InTe in Fm-3m, at 1 GPa by r2SCAN (remark: without LO-TO splitting) => top zone-centre optical mode 88 cm^-1
aluminum nitride, two-dimensional (2D) nanosheet by PBE (remark: without LO-TO splitting) => top zone-centre optical mode 857 cm^-1
trigonal ZrSi₅C₆ in P3m1, no. 156 by PET-OMat-S (machine-learned potential) (remark: without LO-TO splitting) => top zone-centre optical mode 880 cm^-1
tetragonal CdPbS₂ in P4̄m2, no. 115 by LDA (remark: without LO-TO splitting) => top zone-centre optical mode 268 cm^-1